{"formula": "reactant complex of the gas-phase ligand exchange MoHCp(CO)3 + AlCl3 → MoCpCl(CO)3 + AlHCl2", "case": "singlet", "xc": "ωB97X-D3(BJ)", "d(Al–H) for the bond formed by the reaction [Å]": 1.74, "Al–H Mayer BO (bond made in the reaction)": 0.30}